r²SCAN run on SrFe2Sn2 [Pmmn, orthorhombic] finished: net magnetic moment = 0.00 μB per atom
r2SCAN+rVV10 run on BaGdAgTe2Se [Cmcm, orthorhombic] finished: net magnetic moment = 0.00 μB per atom
r2SCAN+U run on Ba4YMn3O12 [R-3m, rhombohedral] finished: net magnetic moment = 0.00 μB per atom
r²SCAN run on Zr2MnGe2 [C2/m, monoclinic] finished: net magnetic moment = 0.00 μB per atom
r²SCAN run on CrPd6Au3 [P2_1/m, monoclinic] finished: net magnetic moment = 0.00 μB per atom
r²SCAN run on MgZr4Co5 [P4/mmm] finished: net magnetic moment = 0.28 μB per atom
r²SCAN run on PbNiIO6 [P312, trigonal] finished: net magnetic moment = 0.11 μB per atom
r²SCAN run on La2ScMg [P4/mmm] finished: net magnetic moment = 0.00 μB per atom